Q: What does diode avalanche simulation with ionisation coefficients from HSE06-matched PBE bands and PBE phonons give for a 1.15 µm layer of doped (1 × 10¹⁵/cm³) AlGaAs₂?
A: The reverse breakdown voltage VBR is 43.8 V.

Q: What does PBE bands corrected to HSE06 with PBE electron-phonon scattering, in energy-diffusion and device equations give for a 10 µm, 8×10¹⁵ cm⁻³ doped 2H-Al₃GaN₄ drift layer?
A: The reverse breakdown voltage VBR is 4470 V and the critical breakdown field is 5.32 MV/cm.